Compound  Symmetry  System  Method  Remark  Result
ScSb3Se4S2  Pm, #6  -  r²SCAN+D3(BJ)  doubtful  CBM effective mass 0.34 m_0
ScTi2Fe3  P4/mmm, #123  (101) surface, 11.2 Å film  optPBE-vdW  -  total magnetic moment per atom 0.26 μB/atom
Zr3RhNi2Ga3  P-62m, #189  (10-10) surface, 17.9 Å film  MACE-MPA-0 (machine-learned potential)  -  surface energy 1.93 J m-2
Ga5N2As2Sb  Cm, #8  -  PET-OMAD-S (machine-learned potential)  -  ΔEf -0.13 eV atom⁻¹
Cr5Al  P4/mmm  -  DFT-r2SCAN  doubtful  ΔEf -0.07 eV atom⁻¹
Fe16CoPt11Ni4  Cm, #8  -  DFT-PBEsol  -  density of states N(E) averaged over approximately EF ± 0.4 eV 0.848 states/eV per atom; spin polarization around the Fermi energy -25.06 %; largest atomic spin magnetic moment 2.838 Bohr magnetons
MgSnO3  R3c  (11-20) surface, 5.3 Å film  HSEsol  -  ionisation energy 7.47 eV
BaAlGaSe4  Ama2  -  PET-MAD-S 1.6 (machine-learned potential)  -  compression modulus 30 GPa